orthorhombic Co1 Mn1 [Cmmm, orthorhombic] / rev-vdW-DF2 (remark: not the ground state) / density of states within about 0.2 eV of the Fermi level 1.673 states/eV per atom / spin polarisation near the Fermi level 3.21 % / largest spin moment on one atom 0.536 μB
BaCu2Bi4 [Cmmm] / vdW-DF / density of states within about 0.2 eV of the Fermi level 0.483 states/eV per atom
tetragonal Co1 Ga1 Ge1 [P4/nmm, tetragonal], (001) in-plane biaxial strain of +2.4% / rMS-RPBEl / density of states within about 0.2 eV of the Fermi level 0.335 states/eV per atom / spin polarisation near the Fermi level 13.44 % / largest spin moment on one atom 0.682 μB
orthorhombic Fe2 Ni3 Pt2 [Cmmm, orthorhombic] / BEEF-vdW / density of states within about 0.2 eV of the Fermi level 1.083 states/eV per atom / spin polarisation near the Fermi level -57.18 % / largest spin moment on one atom 2.657 μB
tetragonal Fe1 Ga1 Pt2 [I4/mmm, tetragonal], uniaxially strained by -1% along [001] / r2SCAN / density of states within about 0.2 eV of the Fermi level 0.356 states/eV per atom / mean Fermi velocity 6.023 10⁵ m/s / spin polarisation near the Fermi level -43.11 % / largest spin moment on one atom 3.112 μB
orthorhombic chromium ditelluride [Pnnm, orthorhombic], (001) in-plane biaxial strain of -1% / r2SCAN (remark: not the ground state) / density of states within about 0.2 eV of the Fermi level 0.556 states/eV per atom / largest spin moment on one atom 3.101 μB / energy relative to the unstrained cell 2.120 meV/atom / mean in-plane stress, positive in tension -1.309 GPa
rhombohedral Mg1 Ru4 Ti3 [R$\bar{3}$m, rhombohedral], lattice parameters set to MgTi$_{3}$Fe$_{4}$ values / r2SCAN / density of states within about 0.2 eV of the Fermi level 0.643 states/eV per atom / shear modulus (Hill average) 93.57 GPa / Young's modulus (Hill average) 245.4 GPa / elastic constant C11 341.7 GPa / elastic constant C12 153.7 GPa / elastic constant C13 164.3 GPa
orthorhombic dimanganese nitride [Pnnm, orthorhombic], ε$_{biax}$ = +2% in the (001) plane, all other strains zero / WC / density of states within about 0.2 eV of the Fermi level 0.621 states/eV per atom / spin polarisation near the Fermi level -18.56 % / largest spin moment on one atom 2.313 μB [expt.: unstrained Mn2N (ξ-Fe2N type, Pbcn): ordered moment = 1.4 μB (for Mn, 230 K, neutron diffraction)]
tetragonal Mn7 Ru1 [I4/mmm, tetragonal] / r2SCAN / density of states within about 0.2 eV of the Fermi level 0.919 states/eV per atom / spin polarisation near the Fermi level -17.02 % / largest spin moment on one atom 3.102 μB
NiCo6Ag [P4/mmm], at 9 GPa / optPBE-vdW / density of states within about 0.2 eV of the Fermi level 1.179 states/eV per atom / spin polarisation near the Fermi level -75.94 % / largest spin moment on one atom 1.633 μB
HgGaSe2 [I4/mcm], at 2 GPa / PBEsol / density of states within about 0.2 eV of the Fermi level 0.406 states/eV per atom
rhombohedral As3 In5 N2 [R3m, rhombohedral] / PBEsol / density of states within about 0.2 eV of the Fermi level 0.108 states/eV per atom
hexagonal Al1 Pd2 [P6$_{3}$/mmc, hexagonal] / SCAN+rVV10 / density of states within about 0.2 eV of the Fermi level 0.259 states/eV per atom
face-centered cubic molybdenum / LAK / density of states within about 0.2 eV of the Fermi level 1.274 states/eV per atom / mean Fermi velocity 4.957 10⁵ m/s / energy relative to the bcc structure 508.6 meV/atom
orthorhombic Al3 Co3 Ta1 Ti1 [Pmm2, orthorhombic] / rVV10 (remark: doubtful: the cells may be in different spin or electronic states, so their differences needn't come from the stated change) / density of states within about 0.2 eV of the Fermi level 0.840 states/eV per atom
Hf5Cr [Cmmm], on the lattice of Ti5Cr / WC / density of states within about 0.2 eV of the Fermi level 1.022 states/eV per atom